At the r2SCAN+rVV10 level, a (1 1 1)-oriented surface of Mn2Rh6B (manganese rhodium boride) [Fm-3m, #225] (4.5 Å slab) shows a work function φ of 5.03 eV.
According to PBEsol, a thin (110)-oriented layer of Pd-Au compound PdAu8 (≈12-Å-thick layer, film plane {100} in the underlying cubic frame, outermost Au exchanged for Cu) has a work function φ of 4.41 eV.
According to HSE06, a (1 1 0)-oriented surface of Zr-Ru-Fe-Sn compound ZrRuFeSn [F-43m, #216] (8.9 Å slab) (remark: doubtful: this k-mesh is coarse for a metal) has a work function φ of 4.07 eV.
According to HSE06, a (1 1 0)-oriented surface of Ta-Pd compound TaPd [P4/mmm, #123] (3.9 Å slab) has a work function φ of 4.08 eV.
At the PBEsol level, a (1 0 1)-oriented surface of Rh-Ni-Ga compound Rh2NiGa3 [P4/mmm, #123] (11.3 Å slab) shows a work function φ of 4.24 eV.
According to PBEsol, a (10-10) film of VMoSi (about 12 Å thick (on the ordered crystal's own axes), with Hf for the outermost V) has a work function φ of 4.56 eV.
At the HISS level, a two-dimensional structure of AuSb2S2 [P21/m, #11] (layer number N = 1) (remark: doubtful) shows a work function φ of 5.75 eV.
According to HSE06, a (0 1 0)-oriented surface of Ta-Ru compound TaRu [Cmmm, #65] (10.1 Å slab) has a work function φ of 3.83 eV.